{"compound": "CSc5", "space_group": "R-3m, no. 166", "system": "(11-20) surface plane, 6.5 Å film", "method": "MACE-MPA-0 (machine-learned potential)", "surface energy σ [J m⁻²]": 1.26}
{"compound": "thorium nitride fluoride", "space_group": "R-3m, no. 166", "system": "(10-10) surface plane, 4.6 Å film", "method": "HSE06 hybrid DFT", "surface energy σ [J m⁻²]": 1.52}